Calculated properties

Cr3WSb8 (space group P422) was studied in HSE06, where its magnetization M equals 0.88 Bohr magnetons per atom.